Computed values

Q: What does r²SCAN give for Co at the Σ5 [001] symmetric tilt grain boundary with (310) boundary plane in fcc Rh (number of solute atoms per unit GB area = 1.09 nm⁻²) (remark: this method missed its lab check)?
A: The segregation energy at the most favorable segregation site, referenced to the lowest-energy bulk Rh site (negative means segregation is favorable) is -0.13 eV.